{"formula": "BaSrGe3", "sg": "Cmcm", "xc": "DFT (r2SCAN)", "a [angstrom]": 4.927, "lattice constant b [angstrom]": 27.45, "unit cell dimension c [angstrom]": 4.222, "crystal density [g/cm^3]": 5.151, "average nearest-neighbor distance [angstrom]": 2.900, "shortest nearest-neighbor distance [angstrom]": 2.527}